## Cu2InSnS4 in I-42m, tetragonal
DFT-r2SCAN results
Cu 3d orbital occupancy per atom: 9.7
band center ε_3d − EF of occupied Cu states: -2.41 eV
In 5s orbital occupancy per atom: 1.0
band center ε_5s − EF of occupied In states: -7.70 eV
In 5p orbital occupancy per atom: 1.5
Sn 5s orbital occupancy per atom: 1.7

## MgSe2O5 in Pbcn, orthorhombic
DFT-r2SCAN results
Se 4p orbital occupancy per atom: 2.0
occupied Se 4p band center relative to the valence band maximum: -5.12 eV
O 2p orbital occupancy per atom: 4.9
occupied O 2p band center relative to the valence band maximum: -3.03 eV

## Ba3CuIn in C2/m
DFT-r2SCAN results
In 5p orbital occupancy per atom: 3.0
band center ε_5p − EF of occupied In states: -0.83 eV

## La2CoGaC in P4/mmm, tetragonal
DFT-r2SCAN results
La 5d orbital occupancy per atom: 2.1
band center ε_5d − EF of occupied La states: -2.23 eV
La 4f orbital occupancy per atom: 0.2
band center ε_4f − EF of occupied La states: -1.42 eV
Co 3d orbital occupancy per atom: 7.6
band center ε_3d − EF of occupied Co states: -2.45 eV

## CoGe2 in C2/m
DFT-r2SCAN results
Co 3d orbital occupancy per atom: 8.0
band center ε_3d − EF of occupied Co states: -1.93 eV
Ge 4s orbital occupancy per atom: 1.5
band center ε_4s − EF of occupied Ge states: -8.63 eV
Ge 4p orbital occupancy per atom: 2.7
band center ε_4p − EF of occupied Ge states: -4.23 eV

## ScW2 in Fd-3m, cubic
DFT-r2SCAN results
Sc 3d orbital occupancy per atom: 1.8
band center ε_3d − EF of occupied Sc states: -1.24 eV
W 5d orbital occupancy per atom: 5.1
band center ε_5d − EF of occupied W states: -2.03 eV

## Mg2SnGeP4 in I-4
DFT-r2SCAN results
Sn 5s orbital occupancy per atom: 1.2
occupied Sn 5s band center relative to the valence band maximum: -7.94 eV
Sn 5p orbital occupancy per atom: 2.2
Ge 4s orbital occupancy per atom: 1.2
occupied Ge 4s band center relative to the valence band maximum: -9.61 eV
Ge 4p orbital occupancy per atom: 2.4

## Y3RhPt2InSn2 in Amm2, orthorhombic
DFT-r2SCAN results
In 5s orbital occupancy per atom: 1.1
band center ε_5s − EF of occupied In states: -5.94 eV
In 5p orbital occupancy per atom: 2.3
band center ε_5p − EF of occupied In states: -2.48 eV
Sn 5s orbital occupancy per atom: 1.3
band center ε_5s − EF of occupied Sn states: -7.89 eV

## LaAgZnAs2 in P3m1, trigonal
DFT-r2SCAN results
La 5d orbital occupancy per atom: 2.0
La 4f orbital occupancy per atom: 0.2
occupied La 4f band center relative to the valence band maximum: -1.70 eV
Ag 4d orbital occupancy per atom: 9.8
occupied Ag 4d band center relative to the valence band maximum: -4.81 eV
Zn 3d orbital occupancy per atom: 10

## Mg4Rh7As6 in Im-3m
DFT-r2SCAN results
Rh 4d orbital occupancy per atom: 8.4
band center ε_4d − EF of occupied Rh states: -3.02 eV
As 4s orbital occupancy per atom: 1.6
band center ε_4s − EF of occupied As states: -12.21 eV
As 4p orbital occupancy per atom: 3.7
band center ε_4p − EF of occupied As states: -4.64 eV

## La2CuGe2 in C2/m
DFT-r2SCAN results
Ge 4s orbital occupancy per atom: 1.4
band center ε_4s − EF of occupied Ge states: -8.47 eV
Ge 4p orbital occupancy per atom: 3.0
band center ε_4p − EF of occupied Ge states: -2.31 eV

## Y5Se5S2 in C2/m, monoclinic
r2SCAN+rVV10 results
Y 4d orbital occupancy per atom: 1.8
Se 4p orbital occupancy per atom: 4.7
band center ε_4p − EF of occupied Se states: -4.33 eV
S 3p orbital occupancy per atom: 4.8
band center ε_3p − EF of occupied S states: -4.41 eV

## LaYCr2C3 in Cm
DFT-r2SCAN results
La 5d orbital occupancy per atom: 2.1
La 4f orbital occupancy per atom: 0.2
band center ε_4f − EF of occupied La states: -2.30 eV
Y 4d orbital occupancy per atom: 1.9
Cr 3d orbital occupancy per atom: 5.0
band center ε_3d − EF of occupied Cr states: -2.71 eV

## Na2Ni2USe4 in P-1, triclinic
DFT-r2SCAN results
Ni 3d orbital occupancy per atom: 8.8
band center ε_3d − EF of occupied Ni states: -1.86 eV
U 6d orbital occupancy per atom: 2.6
U 5f orbital occupancy per atom: 3.0
band center ε_5f − EF of occupied U states: -0.83 eV
Se 4p orbital occupancy per atom: 4.7

## SrAgBiS3 in P21/m, monoclinic
r2SCAN+rVV10 results
Ag 4d orbital occupancy per atom: 9.8
occupied Ag 4d band center relative to the valence band maximum: -3.74 eV
Bi 6s orbital occupancy per atom: 2.0
occupied Bi 6s band center relative to the valence band maximum: -10.27 eV
Bi 6p orbital occupancy per atom: 2.2
S 3p orbital occupancy per atom: 5.0

## YZr2Co2 in I4/mmm
DFT-r2SCAN results
Y 4d orbital occupancy per atom: 2.0
band center ε_4d − EF of occupied Y states: -1.78 eV
Zr 4d orbital occupancy per atom: 3.2
band center ε_4d − EF of occupied Zr states: -1.77 eV
Co 3d orbital occupancy per atom: 7.9
band center ε_3d − EF of occupied Co states: -1.80 eV